First-principles data

Sr2CaP2O8 (R-3m), Ge substituting for P, 1 in 8 by r2SCAN => total spin magnetic moment of the cell 1 μB, max. atomic spin moment m_s 0.347 μB
lanthanum silver silicide (La2AgSi3) (Fmmm, No. 69) by N12 => DOS within ~0.4 eV of E_F 0.422 states/eV per atom
cadmium indate (I4_1/amd, No. 141), Be_{In}, 1 of 8 replaced by PBEsol+SOC => total spin magnetic moment of the cell 0.999 μB, max. atomic spin moment m_s 0.217 μB, maximum on-site orbital magnetic moment (absolute value) 0.003 μB
Hf3S4Te2 (P3m1), neutral Hf vacancy (site 3 of 3), 36-atom cell by rVV10 (remark: doubtful: the cell, or its vacuum, may be too small for this result) => DOS within ~0.4 eV of E_F 0.244 states/eV per atom